r²SCAN+rVV10 with HSE06 band edges predicts that Fm-3m KH(110) on P-43m Cu3NbS4(110), fit 2 has a valence band step from the substrate to the film of 1.58 eV and a conduction band step from the substrate to the film of 3.51 eV.
r²SCAN+rVV10 with HSE06 band edges predicts that the zinc fluoride (110)/tin dioxide (110) heterointerface has a valence band step from the substrate to the film of -1.08 eV and a conduction band step from the substrate to the film of 2.22 eV.
r²SCAN+rVV10 predicts that zirconium (0001) on an aluminum antimonide (111)B substrate, coincidence cell 2 has a shortest nearest-neighbor distance across the interface of 2.84 Å and an interfacial dipole energy of -0.873 eV.
r²SCAN+rVV10 gives calcium fluoride (111) on a cubic zinc sulfide (111)A substrate, coincidence cell 2 a work of separation (WoS) of 0.692 J m-2, a shortest nearest-neighbor distance across the interface of 2.15 Å and an interfacial dipole energy of -0.810 eV.
r²SCAN+rVV10 predicts that yttrium phosphate (100) on a zirconium silicate (100) substrate has a work of separation (WoS) of 2.15 J m-2, a shortest nearest-neighbor distance across the interface of 2.22 Å and an interfacial dipole energy of -0.161 eV.
r2SCAN meta-GGA predicts that indium antimonate (I4₁md) has a shear modulus of elasticity of 75 GPa and an elastic modulus (E) of 198 GPa.
HSE06+SOC predicts that an InₓGa₁₋ₓAs (x = 0.8125)/Al₀.₆₂₅Ga₀.₃₇₅As₀.₆₈₇₅Sb₀.₃₁₂₅ heterostructure on a (001) In₀.₃₇₅Ga₀.₆₂₅As substrate has a conduction band step from the first layer to the second layer of 1.06 eV, a valence band step from the second layer to the first layer of 0.103 eV, a calculated E_g(first layer) of 0.438 eV and a calculated E_g(second layer) of 1.61 eV.
r2SCAN meta-GGA predicts that In₂Pt₃ (P6₃/mmc) has a net spin moment of 0.00 μB per atom.
r²SCAN+rVV10 predicts that lithium oxide (111) on an aluminum carbide (0001) substrate has a work of separation (WoS) of 1.73 J m-2, a shortest nearest-neighbor distance across the interface of 2.02 Å and an interfacial dipole energy of -3.21 eV.
r2SCAN meta-GGA gives a (312)-oriented Hf₃P surface (I-4) a surface formation energy of 2.13 J m-2.
r²SCAN+rVV10 predicts that silicon carbide (110) (F-43m) on a cubic carbon (111) substrate, coincidence cell 2 has a shortest nearest-neighbor distance across the interface of 1.57 Å.
r²SCAN+rVV10 with HSE06 band edges predicts that Pm-3m TbHg(100) on Fm-3m CaS(100) (remark: this method failed a lab check: a barrier's change between two metals on one substrate; 4f levels left out) has an n-type Schottky barrier of 0.249 eV and a p-type Schottky barrier of 3.15 eV.
r2SCAN meta-GGA gives FeMn₂B₂ (Cmmm) a shear modulus of elasticity of 167 GPa and an elastic modulus (E) of 407 GPa.
r²SCAN with HSE06 band edges predicts that Ru on amorphous HfO2 (remark: a learned potential made the glass; doubtful) has a p-type Schottky barrier of 3.40 eV.
r²SCAN+rVV10 with HSE06 band edges predicts that 1L molybdenum disulfide supported on dicalcium nitride (remark: this method failed a lab check: a barrier's change between two contacts, against spectra) has an n-type Schottky barrier of 0.316 eV and a p-type Schottky barrier of 1.76 eV.
r2SCAN meta-GGA gives Pt on amorphous ZrO2 (remark: a learned potential made the glass; this method failed a lab check: effective work function on HfO₂) an effective work function of the metal on the dielectric of 5.09 eV.
r²SCAN+rVV10 with HSE06 band edges gives Fddd Sc2Se3(001) on Fd-3m Si(110) a valence band step from the substrate to the film of -0.716 eV and a conduction band step from the substrate to the film of -0.583 eV.
r2SCAN meta-GGA predicts that a (110)-oriented WTi₃O surface (Pm-3m) has a work function Φ of 3.17 eV.
r²SCAN+rVV10 with HSE06 band edges predicts that platinum (110) on lead chloride (001), coincidence cell 2 (remark: this method failed a lab check: a barrier's change between two metals on one substrate) has an n-type Schottky barrier of 1.31 eV and a p-type Schottky barrier of 2.95 eV.
r²SCAN+rVV10 with HSE06 band edges gives F-43m CdTe(110) on F-43m InSb(110) a valence band step from the substrate to the film of -0.737 eV. When the interface of InSb with CdTe is measured, the valence band offset is 0.87 eV (in size).
r2SCAN meta-GGA predicts that Sr2BeSi2O7 (C2/c) has a ρ of 3.93 g/cm^3, a decomposition energy ΔE_d (compound minus competing phases) of 5 meV per atom and a cohesive energy of 6.27 eV/atom.
G₀W₀@r²SCAN, with the vacuum from r²SCAN gives a (0001)-oriented Re₂Li₄O₉ surface (P-3c1) an IP (G0W0) of 7.06 eV and an electron affinity χ at the G_0W_0 level of 2.42 eV.
r²SCAN with hybrid band edges predicts that an Y₀.₆Ge₀.₄O₁.₇/4H-SiC gate stack (remark: a learned potential made the glass; this method failed a lab check: barrier for electrons) has a conduction-band offset ΔE_c (insulator relative to the semiconductor) of 0.423 eV.
r²SCAN+rVV10 with HSE06 band edges predicts that the potassium hexafluorosilicate (110)/cadmium fluoride (110) heterointerface, coincidence cell 2 has a valence band step from the substrate to the film of -0.873 eV and a conduction band step from the substrate to the film of 4.10 eV.
r2SCAN meta-GGA predicts that Er4Ir7Ga6 (Im-3m) has a formation energy per atom of -0.88 eV/atom.
r2SCAN meta-GGA gives Ru on CdS(0001) a γ_int of 1.05 J m-2.
r²SCAN+rVV10 gives the tantalum (110)/K-terminated potassium magnesium fluoride (001) (cubic perovskite type) interface an equilibrium interface separation d_eq of 2.53 Å.
r²SCAN+rVV10 with HSE06 band edges gives the copper gallium diselenide (110)/Ga₂AsP (100) [zincblende (110)] heterointerface a valence band step from the substrate to the film of -0.155 eV and a conduction band step from the substrate to the film of -0.551 eV.
r²SCAN+rVV10 predicts that P63/m Ba4Ta2O9(0001) on R-3m Bi2Te3(0001) has a work of separation (WoS) of 0.224 J m-2, a shortest nearest-neighbor distance across the interface of 3.51 Å and an interfacial dipole energy of -1.20 eV.
DD-r²SCANH with spin-orbit coupling gives Hf₂BiYO₈ (Fmm2) a calculated band gap of 3.28 eV.
r²SCAN+rVV10 predicts that Pm-3m LaPb3(110) on F-43m BAs(110), fit 3 has a shortest nearest-neighbor distance across the interface of 2.72 Å and an interfacial dipole energy of -1.76 eV.
r²SCAN+rVV10 with HSE06 band edges predicts that I41/amd TiO2(112) on Cmcm Gd3NbO7(010) (remark: 4f levels left out) has a valence band step from the substrate to the film of -1.31 eV and a conduction band step from the substrate to the film of -1.97 eV.